{"formula": "In₂Pb₄Sn", "sg": "R3̄m", "xc": "LDA", "mean atomic volume [Å³ per atom]": 27.6}
{"formula": "Ba8AgP5", "sg": "I-4", "case": "temperature: 300", "xc": "Boltzmann equation in PET-MAD, on a structure that the potential relaxed and DFT didn't", "relative coherence contribution to the lattice thermal conductivity at 300 K (BTE, machine-learned potential) [%]": 14, "MLIP-BTE ratio of four-phonon to total scattering for heat-conducting modes at T = 300 K [%]": 7, "Λ at κ_cum/κ_L = 0.5 (MLP-based phonon BTE, 300 K) [nm]": 26.3}
{"formula": "Li₆SrSi₄", "sg": "R3̄c", "xc": "r2SCAN", "calculated bandgap [eV]": 0.00}
{"formula": "CdSn4Te5", "sg": "I4/m", "xc": "r2SCAN", "mean atomic volume [Å³ per atom]": 31.4}
{"formula": "Y₆PdBr₁₀", "sg": "P1̄", "xc": "r2SCAN+rVV10", "net spin moment [Bohr magnetons per atom]": 0.00}
{"formula": "Hg₃Se₂Cl₂", "sg": "I2₁3", "xc": "r2SCAN", "formation enthalpy [eV atom⁻¹]": -0.57}
{"formula": "K2AgNbS4", "sg": "Fddd", "xc": "r2SCAN, of the electrons alone, at long wavelengths", "linear birefringence": 0.302, "refractive index n": 2.059}
{"formula": "PbLaO₂I", "sg": "Cmcm", "xc": "HSE06", "mean atomic volume [Å³ per atom]": 23.8}
{"formula": "LaY₂PdAg₂", "sg": "P4/mmm", "xc": "r2SCAN", "remark": "the magnetic order is undecided", "net spin moment [Bohr magnetons per atom]": 0.05}
{"formula": "cubic perovskite CsCaBr3", "sg": "Pm-3m", "xc": "r2SCAN+rVV10", "mean atomic volume [Å³ per atom]": 36.2}
{"formula": "Ac₃ScO₆", "sg": "P2₁/c", "xc": "r2SCAN", "net spin moment [Bohr magnetons per atom]": 0.00}
{"formula": "OsB", "sg": "P-6m2", "xc": "phonons alone in PBEsol, at 300 K", "electron mean free path at 300 K [nm]": 13.5}